DFT results

## amorphous gallium-zinc oxide (1:5 Ga:Zn), Zn atom (with a share of the trapped electrons; neighbours O at 1.94, 2.02 and 2.06 Å; nearest metal Zn at 2.38 Å; 2.4 Å from the defect) at interstitial H (charge -1; as a hydroxyl; nearest metals Zn at 2.3 Å, Zn at 2.3 Å, Zn at 2.4 Å, Zn at 2.4 Å and Zn at 2.5 Å)
r²SCAN results
remark: not checked against measurements; a learned potential made the glass; it may ionize in a larger cell; metals trap two of the electrons, and in HSE06 such forms are almost never as stable as charge +1; includes a lasting rearrangement of the glass; without the cell's charged background, about 0.2 eV higher per unit of positive charge; with the core hole its sign may differ
initial-state Zn 1s binding-energy shift (relative to its element's mean in the defect-free film): 0.23 eV
initial-state Zn 1s binding-energy shift (relative to the same atom without the defect): 0.44 eV

## amorphous indium-zinc oxide (1:2 In:Zn), Zn atom (bonded to 4 O; 3.40 Å from the defect) at interstitial H (charge +1; as a hydroxyl; nearest metals Zn at 2.5 Å, In at 2.6 Å, Zn at 2.6 Å, Zn at 2.6 Å and In at 3.0 Å)
r²SCAN results
remark: not checked against measurements; a learned potential made the glass; includes a lasting rearrangement of the glass; without the cell's charged background, about 0.2 eV higher per unit of positive charge; with the core hole its sign may differ
initial-state Zn 1s binding-energy shift (relative to its element's mean in the defect-free film): -0.29 eV
initial-state Zn 1s binding-energy shift (relative to the same atom without the defect): 0.14 eV

## amorphous gallium-zinc oxide (1:2 Ga:Zn), Zn atom (neighbours O at 1.91, 1.97, 1.98 and 2.04 Å; nearest metal Zn at 2.77 Å; 3.56 Å from the defect) at interstitial H (charge +1; as a hydroxyl; nearest metals Ga at 2.5 Å, Zn at 2.6 Å, Zn at 2.7 Å, Ga at 2.8 Å and Zn at 3.0 Å)
r²SCAN results
remark: not checked against measurements; a learned potential made the glass; includes a lasting rearrangement of the glass; without the cell's charged background, about 0.2 eV higher per unit of positive charge; with the core hole its sign may differ
initial-state Zn 1s binding-energy shift (relative to its element's mean in the defect-free film): -0.29 eV
initial-state Zn 1s binding-energy shift (relative to the same atom without the defect): 0.41 eV

## a-InGaZnO (In:Ga:Zn = 2:1:3), Zn atom (bonded to 4 O; 2.65 Å from the defect) at interstitial H (charge +1; as a hydroxyl; nearest metals Zn at 2.4 Å, In at 2.5 Å, Zn at 2.7 Å, In at 2.7 Å and Ga at 3.0 Å)
r²SCAN results
remark: not checked against measurements; a learned potential made the glass; includes a lasting rearrangement of the glass; without the cell's charged background, about 0.2 eV higher per unit of positive charge; with the core hole its sign may differ
initial-state Zn 1s binding-energy shift (relative to its element's mean in the defect-free film): 0.22 eV
initial-state Zn 1s binding-energy shift (relative to the same atom without the defect): 0.08 eV

## amorphous indium-zinc oxide (1:3 In:Zn), Zn atom (bonded to 4 O; 3.43 Å from the defect) at an O vacancy with one H 3.4 Å away (charge -1; as H on metal; the missing O was bonded to 3 In and 1 Zn; the metals nearest to the vacant site are In at 1.7 Å, Zn at 2.0 Å, Zn at 2.2 Å, Zn at 2.7 Å and Zn at 3.0 Å)
r²SCAN results
remark: not checked against measurements; a learned potential made the glass; it may ionize in a larger cell; metals trap two of the electrons, and in HSE06 such forms are almost never as stable as charge +1; without the cell's charged background, about 0.2 eV higher per unit of positive charge; with the core hole its sign may differ
initial-state Zn 1s binding-energy shift (relative to its element's mean in the defect-free film): -0.40 eV
initial-state Zn 1s binding-energy shift (relative to the same atom without the defect): -0.16 eV

## amorphous gallium-zinc oxide (2:1 Ga:Zn), Zn atom (bonded to 4 O; 2.49 Å from the defect) at an O vacancy holding two H (charge 0; as two H on metals; the missing O was bonded to 2 Ga and 1 Zn; nearest metals Ga at 1.7 Å, Ga at 1.9 Å, Zn at 2.0 Å, Zn at 3.0 Å and Ga at 3.1 Å)
r²SCAN results
remark: not checked against measurements; a learned potential made the glass; with the core hole its sign may differ
initial-state Zn 1s binding-energy shift (relative to its element's mean in the defect-free film): 0.20 eV
initial-state Zn 1s binding-energy shift (relative to the same atom without the defect): -0.05 eV